Calculated properties

Formula & System & Theory & Remark & Transition-state energy referenced to the reactants at infinite separation [eV] & ΔE‡ (from the adsorbed state) [eV] & ΔE$_{TS}$ = E$_{TS}$(with inhibitor) − E$_{TS}$(without inhibitor), best site on each surface [eV] \\
\hline
a-HfO$_{2}$ (6.7 OH/nm²) & reaction O-H* + HfCpCl3 → O-Hf(C5H5)Cl2* + HCl (HfCpCl3 = trichloro(cyclopentadienyl)hafnium) at a full inhibitor layer of acetylacetone (enol) (bound by Hacac + OH* → C5H7O2* + H2O; 3.3 per nm²), less one molecule per cell,, cell footprint 1.19 nm² & ωB97M-V//r2SCAN+rVV10 & not checked against measurements; from a constrained structure, not a true saddle; one patch of a glass that a learned potential made; the inhibitors move aside, over an unknown barrier; the true top may be higher & 0.12 & 0.71 & 1.29 \\